compound, space group, method, result
Ti5NbC3, "C2/m, No. 12", r²SCAN, unscreened plasma energy of free electrons 3.17 eV; least unscreened plasma energy over polarisations 2.93 eV; sunlight absorbed by an opaque piece 50 %; daylight through a 10 nm film 28 %; mean interband ε2 from 800 to 2500 nm 22
MoPd4, "I4/m, No. 87", r²SCAN, unscreened plasma energy of free electrons 4.12 eV; lowest plasmon 9.11 eV; plasmonic quality −ε1/ε2 at 633 nm 0.04; sunlight absorbed by an opaque piece 32 %; daylight through a 10 nm film 7 %; width of hyperbolic range 0.00 eV
CaRu2Si2, "Fddd, No. 70", r²SCAN, unscreened plasma energy of free electrons 1.70 eV; least unscreened plasma energy over polarisations 1.15 eV; lowest plasmon 18.20 eV; sunlight absorbed by an opaque piece 53 %; daylight through a 10 nm film 34 %; width of hyperbolic range 0.29 eV
Ba5Mg4In, "P4/mmm, No. 123", r²SCAN, unscreened plasma energy of free electrons 3.23 eV; least unscreened plasma energy over polarisations 2.55 eV; lowest plasmon 8.50 eV; plasmonic quality −ε1/ε2 at 633 nm 0.23; sunlight absorbed by an opaque piece 41 %; daylight through a 10 nm film 36 %